Computed values

At the r²SCAN+rVV10 level, a surface Hf atom (bonded to 3 O and 4 F, and to F of the adsorbate; 2.1 Å below the adsorbate-free surface's top heavy atom) beside intact adsorbed HF on fluorinated m-HfO2(-111) at a coverage of 18.3 F atoms nm⁻² (coverage 0.76 per nm²) (remark: the surface is metastable, as it has a lower form; a bond of the surface opens) shows a shortest Hf–O bond length of 1.97 Å, a longest Hf-O bond distance of 2.28 Å, a shortest Hf–F bond length of 2.02 Å, a longest Hf-F bond distance of 2.39 Å and a distance from surface Hf to the bonded F atom of the adsorbate of 2.25 Å.
At the HSE level, a Zn_Ga-v_Ga pair in InGaZnO4 (space group P2/m, no. 10) (with its cations ordered, net spin 4 μB at charge +2 and 3 μB at charge +1) (remark: the same atoms are lower as another defect; such values missed their lab check) shows an effective phonon frequency ħΩ for charge state +2 in the +2/+1 configuration coordinate diagram of 24 meV, a relaxation energy in charge state +1, from the equilibrium geometry of charge state +2 of 0.86 eV, a Huang–Rhys factor for lattice relaxation after the charge-state change +2 → +1, evaluated in charge state +1 of 24, an effective phonon frequency ħΩ for charge state +1 in the +2/+1 configuration coordinate diagram of 29 meV and a 0 K emission peak width (FWHM) for capture of a CBM electron by the +2 charge state of 0.42 eV.
At the optB86b-vdW level, PtSSe(Se-Pt-S)/PtS2, halfway between AbC AcB and AbC BaC, PtSSe on top and its atoms listed from the bottom (sites lettered from the bottom, anions in capitals, strained to a common lattice) (remark: not checked against measurements) shows an electrostatic potential of the top vacuum region relative to the bottom one of -529.9 mV.
According to r²SCAN, ordered Zr-for-Ru substitution (1 per 16 Ru sites) in Ru (space group P6_3/mmc, no. 194) (neutral Ru15Zr cell of symmetry P-6m2) (remark: good to about 1 Å³) has a misfit volume per Zr solute atom with respect to the pure host of 6.8 Å^3.
According to HSE06 ΔSCF, an O atom (bonded to 4 Hf at 2.08 to 2.25 Å; 2.6 Å from the defect's centre; 5.1 Å into the monoclinic HfO2 from the interface) at an O vacancy (charge -2; 5.9 Å into the monoclinic HfO2 from the interface) in a stack of amorphous SiO2 with a monoclinic HfO2(001) overlayer (remark: atoms' shifts narrowly missed their lab check; one small model of the interface) has an O 1s BE shift vs. the same atom without the defect of -0.42 eV.
At the HSE06 on r²SCAN geometries level, an H atom (neighbours Ga at 1.62 Å (which has 4 O), In at 2.07 Å (6 O); nearest O at 2.35 and 2.58 Å) at an O vacancy with one H 3.4 Å away (charge 0; as H on metal; the missing O was bonded to 2 In and 2 Ga; the metals nearest to the vacant site are In at 2.2 Å, In at 2.3 Å, Zn at 2.4 Å, In at 2.7 Å and Ga at 3.2 Å) in amorphous phase of In-Ga-Zn-O with 2:3:1 cation stoichiometry (remark: a learned potential made the glass; this form is never the stable one in HSE06) shows a s-projected atomic spin population (PAW sphere) of 0.001 electrons.
At the rev-vdW-DF2 level, the band of the antisymmetric Ga-O stretch of OH bonded to Ga (one mode per cell) at the reacting site before the step Ga-O-H* + HfCl4 → Ga-O-HfCl3* + HCl (earlier: GaMe3 binds at O-H and loses Me as CH4, then H2O replaces the grafted group's Me with OH, releasing CH4 (twice)) on α-cristobalite SiO2(101) with 4.9 single silanols per nm² (1.6 nm² cell) (remark: not checked against measurements; less sure, as it couples to atoms that were held) shows an IR intensity per cell with the field normal to the surface of 1.4 km/mol.
According to HSE, interstitial H near the interface of SiO2 on the polar faces of Al0.25Ga0.75N (2.4 Å into the amorphous SiO2 from interface 2, the N face, (000-1), of Al0.25Ga0.75N against SiO2, bonded to 1 O at charge +1, bonded to 1 Ga at charge -1) (remark: one site in one model; shallow levels aren't counted; its depth differs with its charge) has a preferred charge state in the p-type limit (Fermi level at the Al0.25Ga0.75N VBM) of 1 e and a stable charge q at the Al0.25Ga0.75N conduction-band edge Fermi level position of -1 e.